According to ωB97M-V//ωB97X-D3(BJ), the gas-phase ion-pair formation e⁻ + MgCp(tBu) → Mg(tBu)⁺ + Cp⁻ + e⁻ (remark: not checked against measurements) has a thermochemical threshold at 0 K of 7.99 eV. At the B2GP-PLYP-D3(BJ)//ωB97X-D3(BJ) level, the gas-phase dissociative ionization e⁻ + Si(NMe2)3 → Si(NMe2)2 + NMe2⁺ (rearranged) + 2 e⁻ (remark: not checked against measurements) shows a thermochemical threshold at 0 K of 7.76 eV. At the CCSD(T)//ωB97X-D3(BJ) level, the gas-phase ion-pair formation e⁻ + InMe2(nBu) → InMe2⁻ + nBu⁺ (rearranged) + e⁻ (remark: not checked against measurements) shows a thermochemical threshold at 0 K of 8.42 eV. According to CCSD(T)//ωB97X-D3(BJ), the electron-impact fragmentation of LaCl3(CO) gas into the anion LaCl3⁻ and the cation CO⁺ (remark: not checked against measurements) has a thermochemical threshold at 0 K of 12.98 eV.